Relaxed structures from a DFT study of the reaction O-H* + O-SiF3* → (O)2SiF2* + HF (later ligand exchange; following O-H* + SiF4 → O-SiF3* + HF; the grafted Si is bonded to one O of the surface) on amorphous SiO2 with 4.1 OH per nm²

They can include metastable forms and reference structures, such as a clean host or a free molecule. Learned potentials proposed many of the starting structures, and made any amorphous part.

A slab (F3H11O60Si30), relaxed in r2SCAN+rVV10 with the first 34 atoms held:
104
Lattice="12.0481 0 0 -0.1842 12.0409 0 0 0 25" pbc="T T F"
H 6.495 8.504 6
H 1.397 2.37 6.221
H 5.891 4.253 6.189
H 11.44 11.547 6.235
O 0.269 11.591 6.618
O 0.771 2.226 6.933
O 8.161 3.645 7.092
H 10.633 4.226 7.212
Si 6.606 3.958 7.436
Si 6.571 8.685 7.449
Si 0.771 0.764 7.654
O 7.192 10.182 7.744
H 2.94 4.14 7.884
Si 9.444 3.98 8.027
O 5.941 2.668 8.148
O 7.549 7.546 8.092
O 5.076 8.57 8.086
O 2.237 0.405 8.21
O 6.488 5.182 8.481
O 9.145 0.083 8.704
O 11.695 0.874 8.784
O 9.067 5.368 8.81
O 3.884 10.753 8.875
O 9.703 2.679 8.951
Si 7.654 6.183 8.968
Si 7.948 10.878 9.001
Si 3.326 0.06 9.347
Si 10.2 1.178 9.301
Si 4.285 9.267 9.312
O 8.806 9.659 9.647
O 2.968 8.441 9.835
O 6.863 11.426 10.101
O 5.329 9.28 10.562
O 2.308 11.819 10.685
Si 3.011 4.297 9.331
O 3.007 5.893 9.459
O 4.472 1.164 9.661
Si 5.363 2.516 9.668
O 4.383 3.748 9.987
O 1.804 3.595 10.16
O 7.319 6.428 10.532
Si 2.85 7.02 10.574
O 6.525 2.621 10.814
O 10.336 1.088 10.903
Si 9.206 9.47 11.211
O 1.411 6.787 11.287
O 10.692 9.998 11.479
O 11.731 3.258 11.558
O 4.14 7.025 11.572
Si 1.3 3.31 11.676
O 9.005 7.961 11.716
Si 7.107 11.48 11.702
O 9.041 3.172 11.775
Si 10.451 2.351 11.922
Si 4.963 8.398 11.91
Si 7.608 2.436 12.008
Si 7.659 7.081 11.966
Si 2.015 0.286 12.142
O 7.939 0.857 12.073
O 8.192 10.365 12.101
O 1.965 1.92 12.22
O 0.331 11.804 12.366
O 6.41 7.997 12.494
O 1.684 4.573 12.651
O 5.862 11.28 12.714
Si 1.173 6.122 12.754
O 3.961 9.249 12.845
Si 11.434 10.58 12.791
O 7.947 6.027 13.145
O 11.702 6.15 13.343
O 0.259 9.33 13.321
O 2.769 11.621 13.266
O 10.704 1.813 13.413
O 7.14 2.769 13.531
O 1.953 7.173 13.731
O 10.355 11.211 13.851
Si 3.365 10.27 13.954
Si 1.165 8.47 14.36
H 8.007 10.303 14.426
Si 5.961 11.221 14.36
Si 10.325 0.667 14.488
Si 8.255 6.365 14.724
Si 7.388 1.816 14.833
Si 11.203 6.617 14.834
O 9.694 7.142 14.763
O 7.143 10.217 14.847
O 6.253 0.682 14.922
O 8.783 0.987 14.888
O 2.28 9.504 14.886
O 4.577 10.656 14.935
H 7.008 8.203 15.178
O 7.106 7.265 15.395
O 0.112 7.813 15.402
O 8.525 5.02 15.554
O 11.286 0.703 15.779
H 7.861 4.347 15.781
O 11.374 5.348 15.827
O 7.198 2.825 16.094
H 11.184 1.45 16.374
F 10.275 3.177 16.817
H 7.201 2.469 16.984
Si 10.917 4.586 17.141
F 0.142 4.246 17.993
F 9.946 5.394 18.059

A slab (F3H11O60Si30), relaxed in r2SCAN+rVV10 with the first 34 atoms held:
104
Lattice="12.0481 0 0 -0.1842 12.0409 0 0 0 25" pbc="T T F"
H 6.495 8.504 6
H 1.397 2.37 6.221
H 5.891 4.253 6.189
H 11.44 11.547 6.235
O 0.269 11.591 6.618
O 0.771 2.226 6.933
O 8.161 3.645 7.092
H 10.633 4.226 7.212
Si 6.606 3.958 7.436
Si 6.571 8.685 7.449
Si 0.771 0.764 7.654
O 7.192 10.182 7.744
H 2.94 4.14 7.884
Si 9.444 3.98 8.027
O 5.941 2.668 8.148
O 7.549 7.546 8.092
O 5.076 8.57 8.086
O 2.237 0.405 8.21
O 6.488 5.182 8.481
O 9.145 0.083 8.704
O 11.695 0.874 8.784
O 9.067 5.368 8.81
O 3.884 10.753 8.875
O 9.703 2.679 8.951
Si 7.654 6.183 8.968
Si 7.948 10.878 9.001
Si 3.326 0.06 9.347
Si 10.2 1.178 9.301
Si 4.285 9.267 9.312
O 8.806 9.659 9.647
O 2.968 8.441 9.835
O 6.863 11.426 10.101
O 5.329 9.28 10.562
O 2.308 11.819 10.685
Si 3.011 4.297 9.331
O 3.005 5.893 9.465
O 4.471 1.166 9.661
Si 5.364 2.518 9.668
O 4.382 3.75 9.986
O 1.805 3.596 10.159
O 7.333 6.405 10.545
Si 2.846 7.023 10.577
O 6.531 2.639 10.802
O 10.357 1.091 10.901
Si 9.197 9.474 11.216
O 1.405 6.791 11.291
O 10.691 9.981 11.485
O 11.735 3.27 11.563
O 4.128 7.034 11.584
Si 1.302 3.311 11.675
O 8.999 7.961 11.723
Si 7.113 11.498 11.705
O 9.057 3.189 11.755
Si 10.457 2.355 11.917
Si 4.957 8.406 11.911
O 7.972 0.874 12.011
Si 7.623 2.446 11.988
Si 7.653 7.086 11.97
Si 2.012 0.286 12.139
O 8.183 10.368 12.1
O 1.96 1.919 12.22
O 0.333 11.791 12.351
O 6.405 8.002 12.48
O 1.69 4.573 12.651
O 5.871 11.356 12.734
Si 1.177 6.119 12.756
Si 11.449 10.563 12.787
O 3.975 9.268 12.854
O 7.922 6.086 13.217
O 0.277 9.312 13.319
O 2.76 11.627 13.268
O 10.706 1.814 13.41
O 11.704 6.146 13.351
O 7.167 2.777 13.505
O 1.963 7.162 13.735
O 10.395 11.192 13.864
Si 3.374 10.288 13.959
Si 1.186 8.464 14.363
Si 5.94 11.343 14.386
Si 10.314 0.652 14.466
Si 8.176 6.607 14.745
H 8.042 10.673 14.731
O 8.736 0.866 14.76
Si 7.43 1.857 14.844
Si 11.208 6.621 14.836
O 9.706 7.165 14.791
O 2.298 9.499 14.889
O 7.144 10.367 14.898
O 4.575 10.71 14.936
O 6.212 0.8 14.95
H 7.147 8.639 15.1
O 7.152 7.687 15.315
O 0.134 7.799 15.41
O 11.216 0.732 15.795
O 8.053 5.33 15.765
O 11.313 5.337 15.826
H 7.658 3.732 15.952
O 7.5 2.786 16.137
H 11.08 1.473 16.391
H 7.869 5.62 16.666
F 10.617 3.224 17.135
Si 11.042 4.733 17.268
F 9.891 5.489 18.021
F 0.274 4.783 18.16

A slab (F3H11O60Si30), relaxed in r2SCAN+rVV10 with the first 34 atoms held:
104
Lattice="12.0481 0 0 -0.1842 12.0409 0 0 0 25" pbc="T T F"
H 6.495 8.504 6
H 1.397 2.37 6.221
H 5.891 4.253 6.189
H 11.44 11.547 6.235
O 0.269 11.591 6.618
O 0.771 2.226 6.933
O 8.161 3.645 7.092
H 10.633 4.226 7.212
Si 6.606 3.958 7.436
Si 6.571 8.685 7.449
Si 0.771 0.764 7.654
O 7.192 10.182 7.744
H 2.94 4.14 7.884
Si 9.444 3.98 8.027
O 5.941 2.668 8.148
O 7.549 7.546 8.092
O 5.076 8.57 8.086
O 2.237 0.405 8.21
O 6.488 5.182 8.481
O 9.145 0.083 8.704
O 11.695 0.874 8.784
O 9.067 5.368 8.81
O 3.884 10.753 8.875
O 9.703 2.679 8.951
Si 7.654 6.183 8.968
Si 7.948 10.878 9.001
Si 3.326 0.06 9.347
Si 10.2 1.178 9.301
Si 4.285 9.267 9.312
O 8.806 9.659 9.647
O 2.968 8.441 9.835
O 6.863 11.426 10.101
O 5.329 9.28 10.562
O 2.308 11.819 10.685
Si 3.003 4.29 9.332
O 2.988 5.886 9.475
O 4.472 1.166 9.662
Si 5.364 2.52 9.669
O 4.377 3.749 9.986
O 1.798 3.576 10.152
O 7.335 6.41 10.544
Si 2.842 7.025 10.578
O 6.53 2.65 10.806
O 10.362 1.091 10.901
Si 9.199 9.474 11.214
O 1.399 6.812 11.294
O 10.7 9.972 11.464
O 11.74 3.262 11.59
O 4.126 7.034 11.582
Si 1.308 3.303 11.677
O 9.002 7.963 11.729
Si 7.115 11.498 11.706
O 9.064 3.186 11.766
Si 10.459 2.344 11.929
Si 4.957 8.405 11.911
O 7.976 0.876 11.992
Si 7.626 2.447 11.987
Si 7.655 7.088 11.971
Si 2.013 0.284 12.139
O 8.189 10.372 12.099
O 1.969 1.915 12.224
O 0.334 11.788 12.341
O 6.405 8.004 12.478
O 1.708 4.58 12.627
Si 1.176 6.116 12.746
O 5.877 11.367 12.745
Si 11.465 10.543 12.764
O 3.978 9.266 12.859
O 7.92 6.082 13.21
O 11.702 6.128 13.341
O 0.3 9.293 13.285
O 2.752 11.618 13.27
O 10.697 1.791 13.423
O 7.178 2.76 13.513
O 1.961 7.138 13.749
O 10.415 11.152 13.85
Si 3.365 10.281 13.962
Si 1.179 8.448 14.356
Si 5.928 11.353 14.399
Si 10.31 0.603 14.453
O 8.721 0.78 14.712
Si 7.461 1.828 14.839
Si 8.137 6.567 14.757
H 8.014 10.739 14.829
Si 11.229 6.56 14.851
O 9.698 6.995 14.873
O 2.29 9.484 14.888
O 7.126 10.375 14.918
O 4.559 10.719 14.94
O 6.211 0.809 14.974
H 7.178 8.665 15.067
F 0.991 3.308 15.325
O 7.167 7.715 15.29
O 0.107 7.794 15.39
O 11.173 0.669 15.808
O 7.822 5.319 15.77
O 11.425 5.288 15.839
H 7.766 3.697 15.975
O 7.665 2.735 16.133
H 11.03 1.381 16.437
Si 0.266 4.124 16.447
H 7.279 5.61 16.509
F 11.38 3.129 17.234
F 1.337 4.667 17.445

A slab (F3H11O60Si30), relaxed in r2SCAN+rVV10 with the first 34 atoms held:
104
Lattice="12.0481 0 0 -0.1842 12.0409 0 0 0 25" pbc="T T F"
H 6.495 8.504 6
H 1.397 2.37 6.221
H 5.891 4.253 6.189
H 11.44 11.547 6.236
O 0.269 11.59 6.618
O 0.771 2.226 6.933
O 8.161 3.645 7.092
H 10.634 4.226 7.212
Si 6.606 3.958 7.436
Si 6.571 8.685 7.449
Si 0.771 0.764 7.654
O 7.192 10.182 7.744
H 2.94 4.14 7.884
Si 9.444 3.98 8.027
O 5.941 2.668 8.148
O 7.549 7.546 8.092
O 5.076 8.57 8.086
O 2.237 0.405 8.21
O 6.488 5.182 8.481
O 9.145 0.083 8.704
O 11.695 0.874 8.784
O 9.067 5.368 8.81
O 3.884 10.753 8.875
O 9.703 2.679 8.951
Si 7.654 6.183 8.968
Si 7.948 10.878 9
Si 3.326 0.06 9.346
Si 10.2 1.178 9.301
Si 4.285 9.267 9.312
O 8.806 9.659 9.647
O 2.968 8.441 9.835
O 6.863 11.426 10.101
O 5.329 9.28 10.562
O 2.308 11.819 10.685
Si 3.005 4.29 9.334
O 2.987 5.886 9.467
O 4.476 1.165 9.664
Si 5.369 2.519 9.681
O 4.382 3.75 9.987
O 1.801 3.576 10.16
O 7.303 6.453 10.518
Si 2.85 7.02 10.578
O 10.321 1.072 10.904
O 6.508 2.636 10.864
Si 9.228 9.482 11.202
O 1.416 6.791 11.306
O 10.726 9.981 11.45
O 11.73 3.227 11.575
O 4.149 7.019 11.564
Si 1.299 3.29 11.678
O 9.013 7.974 11.707
Si 7.105 11.461 11.707
O 9.041 3.154 11.797
Si 10.447 2.32 11.938
Si 7.651 7.122 11.936
Si 4.954 8.402 11.909
Si 2.026 0.274 12.15
O 7.897 0.849 12.095
Si 7.604 2.428 12.056
O 8.23 10.384 12.094
O 1.971 1.906 12.228
O 0.347 11.781 12.371
O 6.409 8.022 12.492
O 1.683 4.556 12.647
O 5.869 11.204 12.715
Si 1.174 6.103 12.761
O 3.926 9.23 12.835
Si 11.463 10.541 12.775
O 7.944 6.048 13.09
O 11.697 6.123 13.347
O 0.28 9.279 13.291
O 2.779 11.61 13.273
O 10.691 1.765 13.423
O 7.24 2.761 13.624
O 1.953 7.133 13.758
O 10.388 11.145 13.845
Si 3.358 10.25 13.959
Si 1.165 8.44 14.364
Si 5.965 11.177 14.366
Si 10.34 0.595 14.488
H 8.008 4.219 14.581
H 8.039 10.355 14.571
Si 8.222 6.337 14.675
Si 11.208 6.572 14.847
O 9.679 7.048 14.825
O 6.243 0.649 14.882
O 8.788 0.844 14.868
Si 7.424 1.734 14.931
O 2.266 9.486 14.89
O 7.142 10.176 14.877
O 4.58 10.605 14.935
O 8.285 4.83 15.288
H 7.077 8.185 15.288
O 7.108 7.224 15.403
O 0.092 7.793 15.397
O 11.314 0.638 15.767
O 11.391 5.297 15.833
O 7.281 2.549 16.297
H 11.194 1.358 16.391
H 7.602 3.458 16.36
F 10.371 3.122 16.812
Si 10.876 4.577 17.153
F 9.711 5.356 17.845
F -0.002 4.41 18.175

A slab (F3H11O60Si30), relaxed in r2SCAN+rVV10 with the first 34 atoms held:
104
Lattice="12.0481 0 0 -0.1842 12.0409 0 0 0 25" pbc="T T F"
H 6.495 8.504 6
H 1.397 2.37 6.221
H 5.891 4.253 6.189
H 11.44 11.547 6.235
O 0.269 11.591 6.618
O 0.771 2.226 6.933
O 8.161 3.645 7.092
H 10.633 4.226 7.212
Si 6.606 3.958 7.436
Si 6.571 8.685 7.449
Si 0.771 0.764 7.654
O 7.192 10.182 7.744
H 2.94 4.14 7.884
Si 9.444 3.98 8.027
O 5.941 2.668 8.148
O 7.549 7.546 8.092
O 5.076 8.57 8.086
O 2.237 0.405 8.21
O 6.488 5.182 8.481
O 9.145 0.083 8.704
O 11.695 0.874 8.784
O 9.067 5.368 8.81
O 3.884 10.753 8.875
O 9.703 2.679 8.951
Si 7.654 6.183 8.968
Si 7.948 10.878 9.001
Si 3.326 0.06 9.347
Si 10.2 1.178 9.301
Si 4.285 9.267 9.312
O 8.806 9.659 9.647
O 2.968 8.441 9.835
O 6.863 11.426 10.101
O 5.329 9.28 10.562
O 2.308 11.819 10.685
Si 3.011 4.296 9.331
O 3.006 5.892 9.46
O 4.472 1.164 9.66
Si 5.363 2.516 9.668
O 4.383 3.748 9.987
O 1.804 3.594 10.159
O 7.319 6.428 10.532
Si 2.85 7.021 10.575
O 6.525 2.622 10.815
O 10.334 1.087 10.903
Si 9.206 9.47 11.211
O 1.411 6.787 11.288
O 10.693 9.997 11.478
O 11.731 3.256 11.557
O 4.14 7.025 11.573
Si 1.3 3.309 11.675
O 9.005 7.961 11.717
Si 7.107 11.48 11.702
O 9.041 3.171 11.775
Si 10.451 2.35 11.922
Si 4.963 8.398 11.911
Si 7.608 2.437 12.009
Si 7.659 7.08 11.966
Si 2.015 0.285 12.142
O 7.936 0.858 12.075
O 8.194 10.366 12.101
O 1.964 1.919 12.22
O 0.331 11.803 12.365
O 6.411 7.998 12.493
O 1.684 4.572 12.65
O 5.861 11.277 12.712
Si 1.173 6.121 12.755
O 3.961 9.248 12.847
Si 11.435 10.579 12.79
O 7.946 6.026 13.144
O 11.702 6.148 13.343
O 0.26 9.328 13.32
O 2.768 11.62 13.266
O 10.705 1.811 13.413
O 7.142 2.772 13.533
O 1.953 7.172 13.731
O 10.357 11.209 13.85
Si 3.365 10.27 13.954
Si 1.166 8.468 14.36
H 8.007 10.306 14.425
Si 5.961 11.222 14.359
Si 10.327 0.665 14.487
Si 8.252 6.367 14.722
Si 7.391 1.815 14.833
Si 11.201 6.616 14.834
O 9.693 7.142 14.762
O 7.144 10.22 14.847
O 6.253 0.684 14.915
O 8.784 0.983 14.887
O 2.28 9.502 14.886
O 4.576 10.657 14.935
H 7.01 8.209 15.171
O 7.105 7.272 15.389
O 0.111 7.812 15.401
O 8.519 5.023 15.555
O 11.288 0.701 15.778
H 7.857 4.348 15.784
O 11.37 5.348 15.829
O 7.209 2.817 16.101
H 11.187 1.448 16.374
F 10.272 3.176 16.819
H 7.264 2.453 16.987
Si 10.911 4.587 17.142
F 0.135 4.251 17.997
F 9.936 5.394 18.058

A slab (F2H10O60Si30), relaxed in r2SCAN+rVV10 with the first 34 atoms held:
102
Lattice="12.0481 0 0 -0.1842 12.0409 0 0 0 25" pbc="T T F"
H 6.495 8.504 6
H 1.397 2.37 6.221
H 5.891 4.253 6.189
H 11.44 11.547 6.235
O 0.269 11.591 6.618
O 0.771 2.226 6.933
O 8.161 3.645 7.092
H 10.633 4.226 7.212
Si 6.606 3.958 7.436
Si 6.571 8.685 7.449
Si 0.771 0.764 7.654
O 7.192 10.182 7.744
H 2.94 4.14 7.884
Si 9.444 3.98 8.027
O 5.941 2.668 8.148
O 7.549 7.546 8.092
O 5.076 8.57 8.086
O 2.237 0.405 8.21
O 6.488 5.182 8.481
O 9.145 0.083 8.704
O 11.695 0.874 8.784
O 9.067 5.368 8.81
O 3.884 10.753 8.875
O 9.703 2.679 8.951
Si 7.654 6.183 8.968
Si 7.948 10.878 9.001
Si 3.326 0.06 9.347
Si 10.2 1.178 9.301
Si 4.285 9.267 9.312
O 8.806 9.659 9.647
O 2.968 8.441 9.835
O 6.863 11.426 10.101
O 5.329 9.28 10.562
O 2.308 11.819 10.685
Si 3.01 4.298 9.333
O 3.003 5.894 9.468
O 4.471 1.165 9.66
Si 5.364 2.516 9.669
O 4.382 3.748 9.986
O 1.801 3.605 10.166
O 7.316 6.415 10.536
Si 2.847 7.024 10.581
O 6.528 2.624 10.812
O 10.345 1.089 10.902
Si 9.21 9.471 11.209
O 1.411 6.796 11.304
O 10.701 9.985 11.476
O 11.728 3.267 11.566
O 4.136 7.032 11.58
Si 1.296 3.318 11.682
O 9.002 7.957 11.705
Si 7.114 11.483 11.704
O 9.046 3.174 11.776
Si 10.452 2.348 11.926
Si 4.959 8.406 11.912
Si 7.61 2.434 12.009
Si 7.654 7.088 11.956
Si 2.018 0.292 12.142
O 7.954 0.859 12.051
O 8.197 10.362 12.098
O 1.961 1.926 12.218
O 0.339 11.8 12.368
O 6.408 7.997 12.492
O 1.677 4.58 12.662
O 5.876 11.289 12.723
Si 1.181 6.133 12.774
O 3.963 9.263 12.845
Si 11.439 10.577 12.787
O 7.944 6.052 13.166
O 0.268 9.327 13.32
O 2.784 11.641 13.263
O 10.71 1.808 13.415
O 11.715 6.168 13.386
O 7.144 2.77 13.526
O 1.969 7.185 13.744
O 10.351 11.201 13.836
Si 3.385 10.295 13.953
Si 1.193 8.493 14.363
Si 5.976 11.251 14.374
Si 10.313 0.657 14.483
H 8.037 10.372 14.503
Si 8.276 6.504 14.696
O 9.695 7.31 14.674
Si 11.188 6.72 14.837
O 6.25 0.709 14.925
O 8.767 0.959 14.852
Si 7.393 1.842 14.864
O 2.297 9.532 14.886
O 7.152 10.233 14.861
O 4.594 10.666 14.937
H 7.026 8.307 15.223
O 7.126 7.357 15.404
O 0.144 7.851 15.424
O 8.527 5.148 15.588
O 11.283 0.661 15.768
O 11.12 5.494 15.903
H 7.234 3.718 16.016
O 7.255 2.768 16.169
F 10.108 3.17 16.29
H 11.212 1.408 16.366
Si 9.829 4.71 16.446
F 9.595 4.971 17.969

A slab (F2H10O60Si30), relaxed in r2SCAN+rVV10 with the first 34 atoms held:
102
Lattice="12.0481 0 0 -0.1842 12.0409 0 0 0 25" pbc="T T F"
H 6.495 8.504 6
H 1.397 2.37 6.221
H 5.891 4.253 6.189
H 11.44 11.547 6.235
O 0.269 11.591 6.618
O 0.771 2.226 6.933
O 8.161 3.645 7.092
H 10.633 4.226 7.212
Si 6.606 3.958 7.436
Si 6.571 8.685 7.449
Si 0.771 0.764 7.654
O 7.192 10.182 7.744
H 2.94 4.14 7.884
Si 9.444 3.98 8.027
O 5.941 2.668 8.148
O 7.549 7.546 8.092
O 5.076 8.57 8.086
O 2.237 0.405 8.21
O 6.488 5.182 8.481
O 9.145 0.083 8.704
O 11.695 0.874 8.784
O 9.067 5.368 8.81
O 3.884 10.753 8.875
O 9.703 2.679 8.951
Si 7.654 6.183 8.968
Si 7.948 10.878 9.001
Si 3.326 0.06 9.347
Si 10.2 1.178 9.301
Si 4.285 9.267 9.312
O 8.806 9.659 9.647
O 2.968 8.441 9.835
O 6.863 11.426 10.101
O 5.329 9.28 10.562
O 2.308 11.819 10.685
Si 3.008 4.296 9.334
O 2.991 5.892 9.474
O 4.472 1.166 9.662
Si 5.368 2.518 9.675
O 4.384 3.751 9.985
O 1.804 3.593 10.166
O 7.305 6.423 10.529
Si 2.844 7.024 10.585
O 6.52 2.63 10.835
O 10.341 1.084 10.902
Si 9.213 9.469 11.206
O 1.413 6.796 11.318
O 10.709 9.971 11.466
O 11.729 3.259 11.568
O 4.138 7.03 11.578
Si 1.297 3.31 11.682
O 9 7.956 11.699
Si 7.116 11.481 11.703
O 9.048 3.17 11.786
Si 10.453 2.341 11.928
Si 7.65 7.091 11.949
Si 4.959 8.405 11.912
Si 7.611 2.437 12.029
Si 2.019 0.285 12.143
O 7.945 0.859 12.058
O 8.206 10.367 12.098
O 1.959 1.918 12.224
O 0.342 11.785 12.364
O 6.409 8.006 12.491
O 1.682 4.571 12.661
O 5.877 11.28 12.722
Si 1.183 6.122 12.785
O 3.96 9.258 12.846
Si 11.452 10.553 12.779
O 7.937 6.042 13.139
O 0.285 9.304 13.304
O 2.782 11.634 13.267
O 10.718 1.786 13.41
O 11.721 6.148 13.402
O 7.179 2.761 13.564
O 1.974 7.166 13.761
O 10.367 11.168 13.834
Si 3.378 10.285 13.956
Si 1.193 8.475 14.367
Si 5.974 11.235 14.369
Si 10.334 0.625 14.471
H 8.024 10.333 14.463
Si 8.272 6.474 14.676
O 9.687 7.301 14.653
O 8.783 0.909 14.839
Si 11.174 6.706 14.847
O 6.255 0.692 14.933
Si 7.422 1.807 14.874
O 2.293 9.521 14.89
O 7.151 10.22 14.858
O 4.59 10.66 14.939
H 7.032 8.278 15.212
O 7.125 7.329 15.391
O 0.134 7.845 15.424
O 8.541 5.113 15.52
O 11.307 0.635 15.755
O 11.101 5.494 15.929
O 7.324 2.737 16.19
F 10.146 3.131 16.182
H 11.283 1.422 16.303
Si 9.803 4.657 16.393
H 7.009 2.307 16.987
F 9.546 4.828 17.928

A slab (F2H10O60Si30), relaxed in r2SCAN+rVV10 with the first 34 atoms held:
102
Lattice="12.0481 0 0 -0.1842 12.0409 0 0 0 25" pbc="T T F"
H 6.495 8.504 6
H 1.397 2.37 6.221
H 5.891 4.253 6.189
H 11.44 11.547 6.235
O 0.269 11.591 6.618
O 0.771 2.226 6.933
O 8.161 3.645 7.092
H 10.633 4.226 7.212
Si 6.606 3.958 7.436
Si 6.571 8.685 7.449
Si 0.771 0.764 7.654
O 7.192 10.182 7.744
H 2.94 4.14 7.884
Si 9.444 3.98 8.027
O 5.941 2.668 8.148
O 7.549 7.546 8.092
O 5.076 8.57 8.086
O 2.237 0.405 8.21
O 6.488 5.182 8.481
O 9.145 0.083 8.704
O 11.695 0.874 8.784
O 9.067 5.368 8.81
O 3.884 10.753 8.875
O 9.703 2.679 8.951
Si 7.654 6.183 8.968
Si 7.948 10.878 9.001
Si 3.326 0.06 9.347
Si 10.2 1.178 9.301
Si 4.285 9.267 9.312
O 8.806 9.659 9.647
O 2.968 8.441 9.835
O 6.863 11.426 10.101
O 5.329 9.28 10.562
O 2.308 11.819 10.685
Si 3.008 4.298 9.334
O 2.999 5.894 9.47
O 4.471 1.165 9.66
Si 5.364 2.517 9.67
O 4.381 3.748 9.986
O 1.8 3.604 10.167
O 7.315 6.416 10.535
Si 2.847 7.024 10.582
O 6.525 2.626 10.816
O 10.344 1.087 10.902
Si 9.212 9.471 11.208
O 1.411 6.798 11.308
O 10.705 9.982 11.471
O 11.727 3.263 11.569
O 4.137 7.031 11.579
Si 1.295 3.317 11.682
O 9.003 7.957 11.703
Si 7.115 11.481 11.704
O 9.045 3.172 11.778
Si 10.451 2.345 11.927
Si 4.959 8.406 11.912
Si 7.61 2.434 12.013
Si 7.654 7.09 11.955
Si 2.019 0.292 12.142
O 7.95 0.859 12.054
O 8.2 10.364 12.097
O 1.963 1.925 12.218
O 0.34 11.799 12.367
O 6.408 7.999 12.492
O 1.675 4.58 12.663
O 5.877 11.282 12.724
Si 1.18 6.133 12.777
O 3.961 9.261 12.845
Si 11.443 10.573 12.783
O 7.943 6.052 13.163
O 0.276 9.324 13.313
O 2.784 11.64 13.263
O 10.708 1.802 13.416
O 11.714 6.171 13.388
O 7.151 2.769 13.533
O 1.969 7.181 13.75
O 10.354 11.193 13.834
Si 3.384 10.294 13.953
Si 1.194 8.492 14.363
Si 5.977 11.248 14.375
Si 10.317 0.647 14.482
H 8.043 10.382 14.536
Si 8.275 6.501 14.694
O 9.691 7.313 14.673
Si 11.185 6.724 14.838
O 6.252 0.708 14.921
O 8.77 0.942 14.855
Si 7.402 1.834 14.867
O 2.297 9.531 14.887
O 7.15 10.231 14.868
O 4.594 10.664 14.937
H 7.021 8.298 15.227
O 7.122 7.349 15.406
O 0.14 7.857 15.423
O 8.529 5.144 15.58
O 11.289 0.646 15.766
O 11.118 5.5 15.907
H 7.196 3.698 16.034
O 7.282 2.752 16.18
F 10.127 3.161 16.238
H 11.218 1.387 16.372
Si 9.831 4.695 16.429
F 9.594 4.919 17.957
